Within PET-MAD-S 1.6 (machine-learned potential), Ba2ZnSO6 in R-3m (remark: without LO-TO splitting) is found to have a highest zone-center phonon of 766 cm-1.
Within SevenNet-0 (machine-learned potential), Al5BP6 in C2/m (remark: without LO-TO splitting) is found to have a highest zone-center phonon of 387 cm-1.
Ru2Te in P63/mmc was studied in SevenNet-l3i5 (machine-learned potential) (remark: without LO-TO splitting), where its highest zone-center phonon equals 195 cm-1.
Within HSE06+D3(BJ), C2Cl4N3P in Cmcm (remark: without LO-TO splitting) is found to have a highest zone-center phonon of 1587 cm-1.
Within HISS, RhTi4Al5 in P4/mmm (remark: without LO-TO splitting) is found to have a highest zone-center phonon of 367 cm-1.
Within PBEsol, 4H-GeC (uniaxial strain ε = -3% along [0001]) (remark: without LO-TO splitting) is found to have a highest zone-center phonon of 812 cm-1.
Within PET-OMAD-S (machine-learned potential), NaLi2LaBi2 in P-3m1 (remark: without LO-TO splitting) is found to have a highest zone-center phonon of 318 cm-1.
Within EAM (force field), Pd2PtFe5 in Cmmm (remark: without LO-TO splitting) is found to have a highest zone-center phonon of 253 cm-1.
LuNbSe4 in C2/c was studied in SevenNet-0 (machine-learned potential) (remark: without LO-TO splitting), where its highest zone-center phonon equals 252 cm-1.
Within MACE-MPA-0 (machine-learned potential), BaZrGeO5 in C2/c (remark: without LO-TO splitting) is found to have a highest zone-center phonon of 795 cm-1.
Within PET-OMat-S+D3(BJ) (machine-learned potential), Hg6S5Te in C2 (remark: without LO-TO splitting) is found to have a highest zone-center phonon of 269 cm-1.
Within SevenNet-l3i5 (machine-learned potential), BaMg2LaNi in P4/mmm (remark: without LO-TO splitting) is found to have a highest zone-center phonon of 190 cm-1.
Within MACE-MPA-0 (machine-learned potential), TiCoIrAl in P4222 (remark: without LO-TO splitting) is found to have a highest zone-center phonon of 351 cm-1.
PbCuO2 in Cmmm was studied in SevenNet-l3i5 (machine-learned potential) (remark: without LO-TO splitting), where its highest zone-center phonon equals 485 cm-1.
Ag2ZnSnS4 in P-42c was studied in MACE-MPA-0 (machine-learned potential) (remark: without LO-TO splitting), where its highest zone-center phonon equals 330 cm-1.
Within PET-OMat-S (machine-learned potential), Cr2MoNb2N5 in P1 (remark: without LO-TO splitting) is found to have a highest zone-center phonon of 628 cm-1.
Within PBEsol, RbLaO2 in R-3m (remark: without LO-TO splitting) is found to have a highest zone-center phonon of 412 cm-1.
ScHfPt4Si2 in Amm2 was studied in SevenNet-0 (machine-learned potential) (remark: without LO-TO splitting), where its highest zone-center phonon equals 356 cm-1.
Within PET-OMat-S (machine-learned potential), V2CoNi2Si4 in P3m1 (remark: without LO-TO splitting) is found to have a highest zone-center phonon of 353 cm-1.
Within PBEsol, NbPt2Al3 in P4/mmm (remark: without LO-TO splitting) is found to have a highest zone-center phonon of 347 cm-1.
Within SevenNet-l3i5 (machine-learned potential), Hf2ZnO in Cmcm (remark: doubtful: it relaxed to a cell whose proportions differ from the given one's by over 8%; without LO-TO splitting) is found to have a highest zone-center phonon of 487 cm-1.
Within PBEsol, GeSiO4 in P-421m (remark: without LO-TO splitting) is found to have a highest zone-center phonon of 873 cm-1.
Within PBEsol, Nb2TaW6 in C2/m (remark: without LO-TO splitting) is found to have a highest zone-center phonon of 258 cm-1.
CeCu3B2 in P6/mmm was studied in PET-OMat-S (machine-learned potential) (remark: without LO-TO splitting), where its highest zone-center phonon equals 472 cm-1.